Simulation summary

formula & space group & system & method & volume [A^3/atom] \\
\hline
HgMg3S2Te2 & P3m1, No. 156 & - & HSE & 28.4 \\
Ag2GeS2Te & Imm2 & - & LDA & 23.8 \\
Zr2Ti3Ir & R-3m & - & MACE-MPA-0 (machine-learned potential) & 18.4 \\
ScNb2Mn3 & P4/mmm, No. 123 & at 2 GPa & GGA-PBEsol & 14.1 \\